Calculated properties

amorphous SiO2 (4.1 F nm⁻²), etch step (*O)2SiF2 + CF3(g) → (*O)SiF2(CF3) + *O• (CF3• breaking the Si-O back bond, from the Si side; once the site has reacted with 1 HF), one Si at the site coordinated before the step to F at 1.56 and 1.57 Å and O at 1.60 and 1.60 Å, 1.45 nm² simulation cell | rev-vdW-DF2//r2SCAN+rVV10 (remark: r2SCAN+rVV10 missed its lab check on barriers; one patch of a glass that a learned potential made; one site of one small amorphous model; semilocal DFT tends to lower or remove radicals' barriers; the surface is metastable, as it has a lower form) | activation barrier (from the adsorbed state) 2.33 eV | transition-state energy (relative to the separated reactants) 2.15 eV | reverse barrier -0.01 eV | overall barrier (largest rise from any state to a later one) 2.34 eV
bare tetragonal SrTiO3(001), TiO2-ended, etch step *OH + *OH → *O + H2O(g) (H2O forming from OH and a neighbouring OH; once the site has reacted with 2 HCl), 1.21 nm² cell | r2SCAN+rVV10 (remark: not checked against measurements; the initial surface may have a lower form) | activation barrier 0.88 eV | reverse barrier (from the adsorbed products) 0.14 eV
CH3-terminated Si(111) (one CH3 per top-layer Si), etch step (*Si)3Si(CH3) + HCl(g) → (*Si)3SiCl + CH4(g) (HCl replacing CH3), 1.15 nm² supercell | RPBE//r2SCAN+rVV10 (remark: r2SCAN+rVV10 missed its lab check on barriers; a lower path may exist) | activation barrier (from the adsorbed state) 2.77 eV | transition-state energy (relative to the separated reactants) 2.80 eV | reverse barrier (from the adsorbed products) 4.06 eV | overall barrier (largest rise from any state to a later one, desorption included) 2.80 eV
hydroxylated hexagonal La2O3(0001) at a coverage of 10.0 OH per nm², reaction O-H* + InMe3 → O-InMe2* + CH4 (first ligand exchange), surface cell area 1.20 nm² | ωB97M-V//r2SCAN+rVV10 (remark: r2SCAN+rVV10 missed its lab check on barriers) | activation barrier (from the adsorbed state) 0.85 eV | transition-state energy (relative to the separated reactants) -0.75 eV
MgSiO3 in non-crystalline form, reaction Si-O + HBr → Si-Br + H-O of one molecule with one Si-O bond, at one 1.64 Å bond chosen for a low-energy saddle point, where the Si under attack has 4 O neighbours and the leaving O has 2 Si and 1 Mg, its other bonds lying at 124° and 130° to this one | PBE0-D3(BJ) on r2SCAN+rVV10 geometries (remark: barely checked against measurements; a learned potential made the glass; other bonds change too; probably about 0.2 eV too low, to judge by coupled cluster on molecules; the search is unsure in glasses with a metal; includes the molecule's move from another atom, where it may react more easily) | activation barrier (from the molecule's lowest state beside the bond) 0.99 eV
amorphous HfF4 (a-HfF4), ligand transfer F* + HBr → Br* + HF, which hands Br to a top Hf atom (originally bonded to 6 F), surface unit cell of 1.39 nm² | ωB97M-V//r2SCAN+rVV10 (remark: r2SCAN+rVV10 missed its lab check on barriers; one site of one small amorphous model) | activation barrier (from the adsorbed state) 0.44 eV | transition-state energy (relative to the separated reactants) -0.01 eV | reverse barrier (from the adsorbed products) 0.36 eV | overall barrier (largest rise from any state to a later one, desorption included) 0.62 eV
H-covered InN(000-1), reaction GaCl3(g) + H* → GaCl2* + HCl(g) (exchange with a surface group; the molecule's Cl atom bonds to the surface group's H atom, and the rest of the molecule stays on the surface) at a surface N atom, H on three top atoms in four, 1.30 nm² cell | rev-vdW-DF2//r2SCAN+rVV10 (remark: not checked against measurements; the saddle may be that of another motion) | activation barrier (from the adsorbed state) 2.74 eV | transition-state energy (relative to the separated reactants) -0.38 eV | reverse barrier (from an intermediate) 0.25 eV | overall barrier (largest rise from any state to a later one, desorption included) 2.95 eV
surface-fluorinated α-Al2O3(0001), 10.2 F nm⁻², ligand transfer F* + Si(CH3)3(NMe2) → NMe2* + SiF(CH3)3, which hands NMe2 to a top Al atom (originally bonded to 2 O and 2 F), surface unit cell of 1.37 nm² | ωB97M-V//r2SCAN+rVV10 (remark: r2SCAN+rVV10 missed its lab check on barriers; the starting site has a lower form) | activation barrier (from the adsorbed state) 1.25 eV | transition-state energy (relative to the separated reactants) -0.46 eV | reverse barrier (from the adsorbed products) 0.23 eV | overall barrier (largest rise from any state to a later one, desorption included) 1.39 eV
β-Si3N4(0001) with 6.0 NH2 and 6.0 NH per nm², reaction N-SiH(NH2)(NMe2)* + NH3 → N-SiH(NH2)2* + HNMe2 (co-reactant's ligand exchange; following N-H* + SiH(NMe2)3 → N-SiH(NMe2)2* + HNMe2 and then N-SiH(NMe2)2* + NH3 → N-SiH(NH2)(NMe2)* + HNMe2; the grafted Si is bonded to one NH of the surface), 1.50 nm² cell | HSE06-D3(BJ)//r2SCAN+rVV10 with a CCSD(T) cluster correction (remark: r2SCAN+rVV10 missed its lab check on barriers) | activation barrier (from the adsorbed state) 1.53 eV | transition-state energy (relative to the separated reactants) 1.20 eV | reverse barrier (from the adsorbed products) 1.40 eV
(110) surface of germanium with one H atop every top-layer Ge atom, etch step Br2(g) → Br (held as an anion, near the surface but with no covalent bond to it) + Br (on the site's own Ge and its neighbour Ge), with the surface's Ge-Ge (the named bond) parted (the first reaction of Br2 near the Ge-Ge chain bond of (*Ge)(*GeH)2GeBr), surface unit cell of 1.36 nm² | r2SCAN+rVV10 (remark: this method missed its lab check on barriers; a lower path may exist; another bond may react more easily) | activation barrier (from the adsorbed state) 0.77 eV | transition-state energy (relative to the separated reactants) 0.38 eV | reverse barrier 0.21 eV | overall barrier (largest rise from any state to a later one) 0.77 eV
otherwise clean GaAs(111)A-2×2, reaction AsH2C(CH3)3(g) + Cl* → AsHC(CH3)3* + HCl(g) (exchange with a surface group; the molecule's H atom bonds to the surface group's Cl atom, and the rest of the molecule stays on the surface) at a surface Ga atom, next to an H-covered As atom, in-plane cell area 1.66 nm² | HSE06-D3(BJ)//r2SCAN+rVV10 (remark: not checked against measurements; the barrier may be largely the molecule's release from another site) | activation barrier (from the adsorbed state) 1.64 eV | transition-state energy (relative to the separated reactants) 0.42 eV | reverse barrier (from the adsorbed products) 0.04 eV | overall barrier (largest rise from any state to a later one, desorption included) 1.88 eV
SnF4(001) surface, ligand transfer F* + AlCl(CH3)2 → CH3* + AlFCl(CH3), which hands CH3 to a top Sn atom (originally bonded to 6 F), surface unit cell of 1.65 nm² | HSE06-D3(BJ)//r2SCAN+rVV10 (remark: r2SCAN+rVV10 missed its lab check on barriers; a higher saddle may lie on the way; the barrier may be largely the molecule's release from another site) | activation barrier (from the adsorbed state) 0.61 eV | transition-state energy (relative to the separated reactants) -0.15 eV | reverse barrier (from the adsorbed products) 2.79 eV | overall barrier (largest rise from any state to a later one, desorption included) 1.03 eV
H-terminated Si0.5Ge0.5(100)-(2×1) with one H per dimer atom, etch step (*Ge)2(*SiH)Ge• + ClF3(g) → (*Ge)2(*SiH)GeF + ClF2(g) (the dangling bond taking F from ClF3), 1.22 nm² supercell | r2SCAN+rVV10 (remark: this method missed its lab check on barriers; no saddle was found; one random arrangement of the alloy; semilocal DFT tends to lower or remove radicals' barriers) | activation barrier (from the start of the path) 0.00 eV
hydroxylated cubic bixbyite In2O3(111) with 3.4 bridging OH groups per nm², reaction O-H* + GaMe3 → O-GaMe2* + CH4 (first ligand exchange), surface cell area 1.78 nm² | rev-vdW-DF2//r2SCAN+rVV10 (remark: r2SCAN+rVV10 missed its lab check on barriers; a higher saddle may lie on the way) | activation barrier (from the adsorbed state) 0.75 eV | transition-state energy (relative to the separated reactants) -0.39 eV | reverse barrier (from an intermediate) 1.45 eV | overall barrier (largest rise from any state to a later one, desorption included) 0.75 eV
diamond(100)-(2×1) with 1 H per dimer carbon (2 per dimer), etch step (*C)2(*CH)CH + H2O(g) → (*C)(*CH)CH(OH) + *CH (H2O breaking the C-C back bond), 1.01 nm² supercell | rev-vdW-DF2//r2SCAN+rVV10 (remark: r2SCAN+rVV10 missed its lab check on barriers) | activation barrier (from the adsorbed state) 4.93 eV | transition-state energy (relative to the separated reactants) 4.83 eV | reverse barrier 1.33 eV | overall barrier (largest rise from any state to a later one) 4.93 eV
bare Nb(110) facet, reaction WCl5 → WCl4* + Cl* (dissociative adsorption), surface cell area 1.23 nm² | r2SCAN+rVV10 (remark: this method missed its lab check on barriers) | activation barrier (from the adsorbed state) 0.09 eV | transition-state energy (relative to the separated reactants) -7.88 eV
TiN(100) clean surface, reaction SiHCl3 → SiHCl2* + Cl* (dissociative adsorption), surface cell area 1.16 nm² | rev-vdW-DF2//r2SCAN+rVV10 (remark: r2SCAN+rVV10 missed its lab check on barriers) | activation barrier (from the adsorbed state) 0.36 eV | transition-state energy (relative to the separated reactants) -1.30 eV | reverse barrier 0.23 eV
β-ZrF4(-111), ligand transfer F* + HCOOH → HCOO* + HF, which hands HCOO to a top Zr atom (originally bonded to 6 F), 1.80 nm² cell | r2SCAN+rVV10 (remark: this method missed its lab check on barriers; the barrier may be largely the molecule's release from another site; the saddle may be that of another motion) | activation barrier (from the adsorbed state) 1.55 eV | transition-state energy (relative to the separated reactants) 0.27 eV | reverse barrier (from the adsorbed products) 0.01 eV
hydroxylated HfO2(-111) (monoclinic) with 2.3 terminal OH, 2.3 bridging OH and 2.3 H2O per square nanometre, reaction O-H* + SiH2(NEt2)2 → O-SiH2(NEt2)* + HNEt2 (first ligand exchange), surface cell area 1.31 nm² | HSE06-D3(BJ)//r2SCAN+rVV10 (remark: r2SCAN+rVV10 missed its lab check on barriers; a lower path may exist; other bonds change too) | activation barrier (from the adsorbed state) 1.14 eV | transition-state energy (relative to the separated reactants) -0.09 eV | reverse barrier (from an intermediate) 1.49 eV | overall barrier (largest rise from any state to a later one, desorption included) 1.14 eV
GeSe in non-crystalline form, reaction Ge-Ge + H2O → Ge-OH + H-Ge of one molecule with one Ge-Ge bond, 3 typical bonds, averaged | r2SCAN on r2SCAN+rVV10 geometries (remark: barely checked against measurements; a learned potential made the glass; probably about 0.2 eV too low, to judge by coupled cluster on molecules; many such bonds gave no path; at some sites the attacked bond doesn't fully break; at some sites it includes the molecule's move from another atom, where it may react more easily) | activation barrier (from the molecule's lowest state beside the bond) 2.08 eV
hydroxylated m-ZrO2(-111) with 4.5 bridging OH per nm², reaction O-H* + Zr(NEt2)4 → O-Zr(NEt2)3* + HNEt2 (first ligand exchange), 1.33 nm² surface cell | r2SCAN+rVV10 (remark: this method missed its lab check on barriers; a barrierless path may exist) | activation barrier (from the adsorbed state) 0.19 eV | transition-state energy (relative to the separated reactants) -1.88 eV | reverse barrier (from the adsorbed products) 0.92 eV
hydroxylated wurtzite ZnO(0001), with 5.6 bridging OH per nm², etch step *Zn + *OH + HF(g) + HF(g) → *Zn-F + HF(g) + H2O(g) (HF turning OH into H2O, with a second HF as the proton's relay), 1.08 nm² cell | r2SCAN+rVV10 (remark: not checked against measurements; a higher saddle may lie on the way; the polar slab has an unscreened field; the saddle covers only a later part of the step) | activation barrier (from the start of the path) 0.16 eV | transition-state energy (relative to the separated reactants) -2.56 eV | overall barrier (largest rise from any state to a later one, desorption included) 2.30 eV
hydroxylated anatase TiO2(001) surface with a terminal OH density of 4.7 nm⁻², reaction O-H* + TiCp2Me2 → O-Ti(C5H5)2Me* + CH4 (first ligand exchange), surface cell area 1.28 nm² | ωB97M-V//r2SCAN+rVV10 (remark: r2SCAN+rVV10 missed its lab check on barriers) | activation barrier (from the adsorbed state) 0.51 eV | transition-state energy (relative to the separated reactants) -0.29 eV | reverse barrier (from the adsorbed products) 2.24 eV | overall barrier (largest rise from any state to a later one, desorption included) 0.51 eV
otherwise H-covered Ge(001)-2×1, reaction CH3* + H* → CH4(g) (recombinative desorption) at facing atoms of two dimer rows (Ge-CH3 and Sn-H), 2.56 nm² cell | RPBE//r2SCAN+rVV10 (remark: r2SCAN+rVV10 missed its lab check on barriers) | activation barrier 1.93 eV | reverse barrier (from the adsorbed products) 1.30 eV